| Formula | Case | Theory | Remark | Result |
|---|---|---|---|---|
| amorphous HfO2 with 6.7 F per nm² | reaction Ru(tmm)(CO)3 → Ru(tmm)(CO)2* + CO (Ru(tmm)(CO)3 = tricarbonyl(trimethylenemethane)ruthenium) at a full inhibitor layer of aniline (bound by aniline → aniline*; 3.3 per nm²), 1.19 nm² cell, gas at 10 Pa | transition-state theory on rev-vdW-DF2//r2SCAN+rVV10 | not checked against measurements; from a constrained structure, not a true saddle; one patch of a glass that a learned potential made; the slab has a lower form; with estimated vibrations | log10 of the net rate per site in s⁻¹ at 150 °C, ignoring competing reactions -27.2; log10 of the net rate per site in s⁻¹ at 250 °C, ignoring competing reactions -22.2; log10 of the net rate per site in s⁻¹ at 350 °C, ignoring competing reactions -18.7 |
| a-InGaZnO4 with an OH site density of 6.9 sites/nm² | reaction O-H* + Hf(MeCp)2Me(OMe) → O-Hf(MeCp)2Me* + MeOH (Hf(MeCp)2Me(OMe) = methoxo(methyl)bis(methylcyclopentadienyl)hafnium), 1.16 nm² surface unit cell, gas-phase pressure of 10 Pa | transition-state theory on rev-vdW-DF2//r2SCAN+rVV10 | this method missed its lab check on sticking probabilities; one patch of a glass that a learned potential made; the slab has a lower form; with estimated vibrations | log10 of the net rate per site in s⁻¹ at 150 °C, ignoring competing reactions 4.1; log10 of the net rate per site in s⁻¹ at 250 °C, ignoring competing reactions 3.4; log10 of the net rate per site in s⁻¹ at 350 °C, ignoring competing reactions 2.2; log10 of the net rate per site in s⁻¹ at 450 °C, ignoring competing reactions 1.3 |
| pristine W(110) | reaction [C5H7O2]* + Ru(tmm)(CO)3 → [C5H7O2]Ru(tmm)(CO)2* + CO (Ru(tmm)(CO)3 = tricarbonyl(trimethylenemethane)ruthenium) at a full inhibitor layer of acetylacetone (enol) (bound by Hacac → C5H7O2* + ½ H2; 2.7 per nm²), 1.48 nm² surface unit cell, gas-phase pressure of 10 Pa | transition-state theory on r2SCAN+rVV10 | not checked against measurements; a higher saddle may lie on the way; from a constrained structure, not a true saddle; the product can fall back, so it assumes a further step that takes 1 s; the top may be a constrained point on the way into the layer; with estimated vibrations | log10 of the net rate per site in s⁻¹ at 150 °C, ignoring competing reactions -26.5; log10 of the net rate per site in s⁻¹ at 250 °C, ignoring competing reactions -22.1; log10 of the net rate per site in s⁻¹ at 350 °C, ignoring competing reactions -19.6 |
| pristine Mo(110) | reaction Ru(tmm)(CO)3 → Ru(tmm)(CO)3* (between the inhibitors; Ru(tmm)(CO)3 = tricarbonyl(trimethylenemethane)ruthenium) at a full inhibitor layer of bis(dimethylamino)dimethylsilane (bound by SiMe2(NMe2)2 → SiC6H17N2* + ½ H2; 2.0 per nm²), 1.54 nm² surface unit cell, gas-phase pressure of 10 Pa | transition-state theory on optB88-vdW//r2SCAN+rVV10 | not checked against measurements; from a constrained structure, not a true saddle; the inhibitors move aside, over an unknown barrier; the top may be a constrained point on the way into the layer; with estimated vibrations | log10 of the net rate per site in s⁻¹ at 250 °C, ignoring competing reactions 2.5; log10 of the net rate per site in s⁻¹ at 350 °C, ignoring competing reactions 1.7 |
| a-SiO2 with an OH site density of 4.1 sites/nm² | reaction [C6H5O3P]H* + Ru(EtCp)2 → [C6H5O3P]Ru(EtCp)* + EtCpH (Ru(EtCp)2 = bis(ethylcyclopentadienyl)ruthenium) at a full inhibitor layer of phenylphosphonic acid (bound by PhPO3H2 + OH* → PC6H6O3* + H2O; 3.4 per nm²), 1.45 nm² surface unit cell, gas-phase pressure of 10 Pa | transition-state theory on r2SCAN+rVV10 | not checked against measurements; from a constrained structure, not a true saddle; one patch of a glass that a learned potential made; the slab has a lower form; with estimated vibrations | log10 of the net rate per site in s⁻¹ at 150 °C, ignoring competing reactions -24.0; log10 of the net rate per site in s⁻¹ at 250 °C, ignoring competing reactions -20.1; log10 of the net rate per site in s⁻¹ at 350 °C, ignoring competing reactions -17.4 |
| bare Ru(0001) | reaction CH3O3S* + H2O → MeSO3H + OH* at a full inhibitor layer of methanesulfonic acid (bound by MeSO3H → CH3SO3* + ½ H2; 5.7 per nm²), 1.57 nm² cell, gas at 10 Pa | transition-state theory on optB88-vdW//r2SCAN+rVV10 | r2SCAN+rVV10 missed its lab check on layers' densities and losses; the loss may only thin the layer; the reference surface relaxed to a lower form; the top comes before the co-reactant splits | log10 of the net rate per site in s⁻¹ at 150 °C, ignoring competing reactions -24.6; log10 of the net rate per site in s⁻¹ at 250 °C, ignoring competing reactions -19.8; log10 of the net rate per site in s⁻¹ at 350 °C, ignoring competing reactions -16.5; log10 of the net rate per site in s⁻¹ at 450 °C, ignoring competing reactions -14.2 |
| pristine Cu(111) | reaction Ru(tmm)(CO)3 → Ru(tmm)(CO)2* + CO* (Ru(tmm)(CO)3 = tricarbonyl(trimethylenemethane)ruthenium), 0.88 nm² surface unit cell, gas-phase pressure of 10 Pa | transition-state theory on optB88-vdW//r2SCAN+rVV10 | r2SCAN+rVV10 missed its lab check on sticking probabilities; a lower, reacted state exists; an approximate top, which may be no true saddle; the product can fall back, so it assumes a further step that takes 1 s | log10 of the net rate per site in s⁻¹ at 150 °C, ignoring competing reactions -0.8; log10 of the net rate per site in s⁻¹ at 250 °C, ignoring competing reactions -2.6; log10 of the net rate per site in s⁻¹ at 350 °C, ignoring competing reactions -4.3; log10 of the net rate per site in s⁻¹ at 450 °C, ignoring competing reactions -5.5 |
| pristine Ir(111) | reaction HfCl4 → HfCl3* + Cl* at a full inhibitor layer of (dimethylamino)trimethylsilane (bound by SiMe3(NMe2) → SiC5H14N* + ½ H2; 1.9 per nm²), less one molecule per cell,, 1.59 nm² surface unit cell, gas-phase pressure of 10 Pa | transition-state theory on r2SCAN+rVV10 | not checked against measurements; the product can fall back, so it assumes a further step that takes 1 s; with estimated vibrations | log10 of the net rate per site in s⁻¹ at 150 °C, ignoring competing reactions -3.6; log10 of the net rate per site in s⁻¹ at 250 °C, ignoring competing reactions -2.7; log10 of the net rate per site in s⁻¹ at 350 °C, ignoring competing reactions -2.2 |
| wurtzite CoO(0001) with 5.7 bridging OH per nm² (a model of cobalt's native oxide) | reaction [C4H9O3P]H* + Ru(EtCp)2 → [C4H9O3P]Ru(EtCp)* + EtCpH (Ru(EtCp)2 = bis(ethylcyclopentadienyl)ruthenium) at a full inhibitor layer of butylphosphonic acid (bound by BuPO3H2 → PC4H10O3* + H*; 2.8 per nm²), 1.40 nm² cell, gas at 10 Pa | transition-state theory on optB88-vdW//r2SCAN+rVV10 | not checked against measurements; an unconfirmed saddle; the product can fall back, so it assumes a further step that takes 1 s; the separated products may be too high; this method nearly closes the oxide's gap; with estimated vibrations | log10 of the net rate per site in s⁻¹ at 150 °C, ignoring competing reactions -10.3; log10 of the net rate per site in s⁻¹ at 250 °C, ignoring competing reactions -7.6; log10 of the net rate per site in s⁻¹ at 350 °C, ignoring competing reactions -5.7 |
| bare Co(0001) | reaction CCTBA → C12H9Co2O6* + H* (by C-H scission; CCTBA = dicobalt hexacarbonyl tert-butylacetylene), 1.47 nm² cell, gas at 10 Pa | transition-state theory on r2SCAN+rVV10 | this method missed its lab check on sticking probabilities; with estimated vibrations | log10 of the net rate per site in s⁻¹ at 150 °C, ignoring competing reactions 4.1; log10 of the net rate per site in s⁻¹ at 250 °C, ignoring competing reactions 4.1; log10 of the net rate per site in s⁻¹ at 350 °C, ignoring competing reactions 4.0; log10 of the net rate per site in s⁻¹ at 450 °C, ignoring competing reactions 4.0 |
| bare (100) face of TiN | reaction [CHO2]* + Mo(CO)6 → [CHO2]Mo(CO)5* + CO at a full inhibitor layer of HCOOH (bound by HCOOH → CHO2* + ½ H2; 5.6 per nm²), 1.78 nm² surface unit cell, gas-phase pressure of 10 Pa | transition-state theory on optB88-vdW//r2SCAN+rVV10 | not checked against measurements; from a constrained structure, not a true saddle; its electronic state is in doubt; with estimated vibrations | log10 of the net rate per site in s⁻¹ at 150 °C, ignoring competing reactions -18.4; log10 of the net rate per site in s⁻¹ at 250 °C, ignoring competing reactions -15.3; log10 of the net rate per site in s⁻¹ at 350 °C, ignoring competing reactions -13.1 |
| amorphous MoO3 with 4.1 OH per nm² (a model of molybdenum's native oxide), carrying the product of O-H* + MoCl5 → O-MoCl4* + HCl (with that O pulled off the surface) | reaction MoOCl4* + H2 → MoHOCl3* + HCl, 1.46 nm² surface unit cell, gas-phase pressure of 10 Pa | transition-state theory on HSE06-D3(BJ)//r2SCAN+rVV10 | not checked against measurements; an approximate top, which may be no true saddle; one patch of a glass that a learned potential made; the precursor's own reaction is doubtful; with estimated vibrations | log10 of the net rate per site in s⁻¹ at 150 °C, ignoring competing reactions -13.2; log10 of the net rate per site in s⁻¹ at 250 °C, ignoring competing reactions -9.9; log10 of the net rate per site in s⁻¹ at 350 °C, ignoring competing reactions -7.7; log10 of the net rate per site in s⁻¹ at 450 °C, ignoring competing reactions -6.0 |
| a-Al2O3 with an OH site density of 7.2 sites/nm² | reaction O-H* + Si3H8 → O-SiH(SiH3)2* + H2, 1.11 nm² surface unit cell, gas-phase pressure of 10 Pa | transition-state theory on rev-vdW-DF2//r2SCAN+rVV10 | this method missed its lab check on sticking probabilities; a higher saddle may lie on the way; an unconfirmed saddle; an upper limit; from a constrained structure, not a true saddle; includes a surface proton's move; one patch of a glass that a learned potential made; other bonds change too; the slab has a lower form | log10 of the net rate per site in s⁻¹ at 150 °C, ignoring competing reactions -6.2; log10 of the net rate per site in s⁻¹ at 250 °C, ignoring competing reactions -5.4; log10 of the net rate per site in s⁻¹ at 350 °C, ignoring competing reactions -4.8; log10 of the net rate per site in s⁻¹ at 450 °C, ignoring competing reactions -4.3 |
| a-WO3 surface (4.1 OH nm⁻²) representing the native oxide of tungsten | reaction Ru(chd)(CO)3 → C9H7O3Ru* + H* (by C-H scission; Ru(chd)(CO)3 = tricarbonyl(1,3-cyclohexadiene)ruthenium), 1.46 nm² surface unit cell, gas-phase pressure of 10 Pa | transition-state theory on HSE06-D3(BJ)//r2SCAN+rVV10 | r2SCAN+rVV10 missed its lab check on sticking probabilities; a by-product's leaving isn't counted; a higher saddle may lie on the way; an unconfirmed saddle; an upper limit; one patch of a glass that a learned potential made; other bonds change too; the product can fall back, so it assumes a further step that takes 1 s; the product isn't quite the equation's; with estimated vibrations | log10 of the net rate per site in s⁻¹ at 150 °C, ignoring competing reactions -22.0; log10 of the net rate per site in s⁻¹ at 250 °C, ignoring competing reactions -20.7; log10 of the net rate per site in s⁻¹ at 350 °C, ignoring competing reactions -19.7; log10 of the net rate per site in s⁻¹ at 450 °C, ignoring competing reactions -19.1 |
| hydroxylated hexagonal La2O3(0001), with 10.0 OH per nm² | reaction [C6H6N]* + MoCl5 → Cl* + [C6H6N]MoCl4 at a full inhibitor layer of aniline (bound by aniline + OH* → C6H6N* + H2O; 3.3 per nm²), 1.20 nm² cell, gas at 10 Pa | transition-state theory on r2SCAN+rVV10 | not checked against measurements; from a constrained structure, not a true saddle; other bonds change too; the adsorbed precursor is ionized, so this holds only at about one per cell; the constraint may raise the top; the slab has a lower form; the surface has many forms, and lower ones may exist; with estimated vibrations | log10 of the net rate per site in s⁻¹ at 250 °C, ignoring competing reactions 4.0; log10 of the net rate per site in s⁻¹ at 400 °C, ignoring competing reactions 3.2; log10 of the net rate per site in s⁻¹ at 550 °C, ignoring competing reactions 2.4 |
| bare W-terminated WC(0001) | reaction Ru(tmm)(CO)3 → Ru(tmm)(CO)2* + CO* (Ru(tmm)(CO)3 = tricarbonyl(trimethylenemethane)ruthenium) at a full inhibitor layer of (dimethylamino)trimethylsilane (bound by SiMe3(NMe2) → SiC4H12N* + CH3*; 1.1 per nm²), 0.88 nm² surface unit cell, gas-phase pressure of 10 Pa | transition-state theory on rev-vdW-DF2//r2SCAN+rVV10 | not checked against measurements; the product can fall back, so it assumes a further step that takes 1 s; with estimated vibrations | log10 of the net rate per site in s⁻¹ at 150 °C, ignoring competing reactions 3.0; log10 of the net rate per site in s⁻¹ at 250 °C, ignoring competing reactions 2.5; log10 of the net rate per site in s⁻¹ at 350 °C, ignoring competing reactions 2.2 |
| amorphous Si3N4 film surface with NH2 and NH site densities of 4.3 and 4.3 nm⁻², respectively | reaction Ru(acac)2(CO)2 → RuC12H14O6* (in which the surface's Si-N bond parts; Ru(acac)2(CO)2 = bis(acetylacetonato)dicarbonylruthenium), 2.33 nm² surface unit cell, gas-phase pressure of 10 Pa | transition-state theory on optB88-vdW//r2SCAN+rVV10 | r2SCAN+rVV10 missed its lab check on sticking probabilities; its edge-sharing tetrahedra may be unusually reactive; one patch of a glass that a learned potential made; the product can fall back, so it assumes a further step that takes 1 s; the slab has a lower form | log10 of the net rate per site in s⁻¹ at 150 °C, ignoring competing reactions -7.6; log10 of the net rate per site in s⁻¹ at 250 °C, ignoring competing reactions -7.5; log10 of the net rate per site in s⁻¹ at 350 °C, ignoring competing reactions -8.8; log10 of the net rate per site in s⁻¹ at 450 °C, ignoring competing reactions -9.8 |
| buckled-dimer p(2×2) phase of the clean (100) face of silicon | reaction SiCl4 → SiCl3* + Cl*, 1.18 nm² surface unit cell, gas-phase pressure of 10 Pa | transition-state theory on rev-vdW-DF2//r2SCAN+rVV10 | this method missed its lab check on sticking probabilities; a lower path may exist; the path was followed in a higher electronic state; the product may have a lower form | log10 of the net rate per site in s⁻¹ at 150 °C, ignoring competing reactions 1.2 |